First-principles data

VFeIrAl (space group F-43m)
functional: r2SCAN
wavelength (dip in reflectance): 520 nm
reflectance (dip in reflectance): 52 %

tetragonal Al<sub>3</sub>La<sub>2</sub>Pt<sub>4</sub>Zn (space group P-4m2)
functional: r2SCAN
wavelength (dip in reflectance): 420 nm
reflectance (dip in reflectance): 37 %

tetragonal CuGeSr (space group I4<sub>1</sub>md)
functional: r2SCAN
wavelength (dip in reflectance): 390 nm
reflectance (dip in reflectance): 24 %

cubic HfInIrRu (space group F-43m)
functional: r2SCAN
wavelength (dip in reflectance): 470 nm
reflectance (dip in reflectance): 40 %

monoclinic Cu<sub>4</sub>Ga<sub>2</sub>Y<sub>3</sub> (space group C2/m)
functional: r2SCAN
wavelength (dip in reflectance): 440 nm
reflectance (dip in reflectance): 34 %

hexagonal In<sub>3</sub>PdSi<sub>2</sub>Y<sub>3</sub> (space group P-62m)
functional: r2SCAN
wavelength (dip in reflectance): 540 nm
reflectance (dip in reflectance): 46 %

tetragonal NbNi<sub>2</sub>Si<sub>4</sub>Ti (space group P4mm)
functional: r2SCAN
wavelength (dip in reflectance): 400 nm
reflectance (dip in reflectance): 45 %

AuCu3-type In<sub>3</sub>Th
functional: r2SCAN
wavelength (dip in reflectance): 650 nm
reflectance (dip in reflectance): 66 %

orthorhombic Ir<sub>6</sub>SiZn<sub>5</sub> (space group Immm)
functional: r2SCAN
wavelength (dip in reflectance): 650 nm
reflectance (dip in reflectance): 40 %

Ba3Bi2InO9 (space group P-3m1)
functional: r2SCAN
wavelength (dip in reflectance): 620 nm
reflectance (dip in reflectance): 10 %

orthorhombic PdPtSn<sub>4</sub>Sr<sub>2</sub> (space group Amm2)
functional: r2SCAN
wavelength (dip in reflectance): 690 nm
reflectance (dip in reflectance): 44 %

tetragonal CCaMn (space group P4/nmm)
functional: r2SCAN+rVV10
wavelength (dip in reflectance): 400 nm
reflectance (dip in reflectance): 23 %